Simulation summary

[ωB97M-V/SMD//B3LYP-D4 with no outer waters] neutral complex [Cu(NO3)(H2O)3] in water, tetrahedral, singlet, ligand bound by 1 O; ligand, in any protonation state: nitrate: WBI(Cu–O_ligand) = 0.11, smallest Cu–O(water) Wiberg bond index (WBI) = 0.10, max. WBI(Cu–OH2) = 0.12
[ωB97M-V/SMD//B3LYP-D4 with no outer waters] aqueous [Cu(HO2)2(H2O)3], square pyramidal, doublet, ligand bound by 2 O, protonated at O ×2; ligand, in any protonation state: peroxide: WBI(Cu–O_ligand) = 0.30, smallest Cu–O(water) Wiberg bond index (WBI) = 0.06, max. WBI(Cu–OH2) = 0.15